Calculated properties

compound	space group	method	result
PoBr	C2/m, monoclinic	r²SCAN+rVV10	average atomic basin volume of polonium from Bader analysis 33.0 Å3; average atomic basin volume of bromine from Bader analysis 36.2 Å3
ZnPt3Pd2	Fddd, orthorhombic	r²SCAN	average atomic basin volume of palladium from Bader analysis 14.6 Å3; average atomic basin volume of platinum from Bader analysis 16.4 Å3; average atomic basin volume of zinc from Bader analysis 10.5 Å3
Co2Sr2LiN3	C2/c, monoclinic	r²SCAN	average atomic basin volume of lithium from Bader analysis 3.4 Å3; average atomic basin volume of strontium from Bader analysis 18.1 Å3; average atomic basin volume of cobalt from Bader analysis 15.3 Å3; average atomic basin volume of nitrogen from Bader analysis 16.0 Å3
RhNaK2Br6	P2_1/c, monoclinic	r²SCAN+rVV10	average atomic basin volume of potassium from Bader analysis 21.4 Å3; average atomic basin volume of sodium from Bader analysis 9.3 Å3; average atomic basin volume of rhodium from Bader analysis 14.6 Å3; average atomic basin volume of bromine from Bader analysis 36.4 Å3